Simulation summary

Q: What does r2SCAN on r2SCAN+rVV10 geometries give for the adsorbed product of the step O-SiH2(NEt2)* + N2O → O-SiH(NEt2)(OH)* + N2 (earlier: SiH2(NEt2)2 binds at O-H and loses NEt2 as HNEt2) on α-cristobalite SiO2(101) with 4.9 single silanols per nm² (coverage 0.61 per nm²) (remark: the product may have lower forms)?
A: The vacuum level (VL) shift due to the adsorbate, referenced to the adsorbate-free surface is -0.33 eV.